{"compound": "Al₄TiGeO₁₀", "space_group": "Amm2", "method": "r²SCAN", "calculated widest gap near the Fermi level [eV]": 3.663, "calculated gap between filled and empty levels [eV]": 3.663}
{"compound": "Sr₂IrCdIn", "space_group": "Cm", "method": "r²SCAN", "volume [Å³ per atom]": 29}
{"compound": "Ba₂SnBiO₆", "space_group": "Fm3̄m", "method": "TM", "density of states within about 0.4 eV of the Fermi level [states/eV per atom]": 0.105}
{"compound": "BaAg₂Al", "system": "slab cut parallel to the (112̄0) plane, roughly 11 angstroms thick, using the ordered phase's crystallographic axes, outermost silver atoms replaced by copper", "method": "HSE06", "work function [eV]": 3.1}